First-principles data

Compound  Space group  Case  Functional  Remark  Result
WIn2OF5  I4mm, #107  -  PBEsol  -  density of states within about 0.2 eV of the Fermi level 0.600 states/eV per atom
In2Al3N3P2  R3m, #160  -  SCAN+rVV10  -  density of states within about 0.2 eV of the Fermi level 0.072 states/eV per atom
Ta2W5  C2/m, #12  +3% biaxial strain in the (001) plane, other dimensions held  PBEsol  -  density of states within about 0.2 eV of the Fermi level 0.425 states/eV per atom; energy relative to the unstrained cell 55.23 meV/atom; mean in-plane stress, positive in tension 17.22 GPa
CaMgZnSi2  I-4m2, #119  -  HSE06  -  density of states within about 0.2 eV of the Fermi level 0.170 states/eV per atom; shear modulus (Hill average) 39.26 GPa; Young's modulus (Hill average) 97.75 GPa; elastic constant C11 121.8 GPa; elastic constant C12 29.31 GPa; elastic constant C13 33.59 GPa
CoAl2Sn2  C2/m, #12  -  HSE06  -  density of states within about 0.2 eV of the Fermi level 0.299 states/eV per atom
Y8Pd  P-62m, #189  -0.8% biaxial strain in the (0001) plane  TASK  -  density of states within about 0.2 eV of the Fermi level 1.094 states/eV per atom
Hf5NbC3  P31m  -  optB86b-vdW  -  density of states within about 0.2 eV of the Fermi level 0.807 states/eV per atom
Ni3Ag  I4/mmm, #139  -  HSE12s  doubtful: the run may have ended in a false, metastable or unconverged electronic or spin state  density of states within about 0.2 eV of the Fermi level 0.341 states/eV per atom; spin polarisation near the Fermi level -39.39 %; largest spin moment on one atom 1.083 μB
W4AlGeC2  P-6m2, #187  -  mBEEF  -  density of states within about 0.2 eV of the Fermi level 0.537 states/eV per atom
Ir2CuAl  P4/mmm, #123  -  r2SCAN+SOC  -  density of states within about 0.2 eV of the Fermi level 0.878 states/eV per atom
YCo2Ge2  I4/mmm, #139  -  HSE06  -  density of states within about 0.2 eV of the Fermi level 0.238 states/eV per atom
SrMg2Au2Al2  R-3m  -  WC  -  density of states within about 0.2 eV of the Fermi level 0.525 states/eV per atom